{"compound": "AlAsO4", "space_group": "C2221, orthorhombic", "system": "-2% biaxial strain in the (001) plane", "method": "DFT-r2SCAN", "m_h* (harmonic average over directions) [mₑ]": 2.596, "elastic strain energy [meV atom⁻¹]": 2.307, "average in-plane stress (σ_xx + σ_yy)/2 (tensile > 0) [GPa]": -0.904}
{"compound": "ordered Mg0.75Hg0.25Se", "space_group": "Pmm2, orthorhombic", "system": "on the lattice of Cd3HgSe4", "method": "mBEEF", "average electron effective mass [mₑ]": 0.22}
{"compound": "Ti3Pt2NiSi3", "space_group": "Cc, monoclinic", "method": "DFT-HSE06", "energy relative to the ordered Imm2 structure [meV atom⁻¹]": 0.245}
{"compound": "Ba2AlNbO6", "space_group": "Fm-3m, cubic", "system": "+2% biaxial strain in the (111) plane", "method": "LAK", "computed bandgap [eV]": 3.52}
{"compound": "Y3PtCd2", "space_group": "P-3m1, trigonal", "method": "DFT-PBEsol", "density of states within about 0.2 eV of the Fermi energy [states/eV per atom]": 0.613}
{"compound": "Mg4CdBeS6", "space_group": "P2/m, monoclinic", "method": "TASK", "computed lowest direct band-gap energy E_dir [eV]": 3.578}
{"compound": "In2Ga2PAsSb2", "space_group": "Amm2", "method": "MACE-MPA-0 (machine-learned potential)", "atomic volume [Å³ per atom]": 28.9}
{"compound": "Ti2Cu2WRu3", "space_group": "P4mm, tetragonal", "method": "DFT-HSE06", "wavenumber of the lowest-lying optical phonon at the Brillouin zone centre (negative if imaginary) [cm^-1]": 84.56}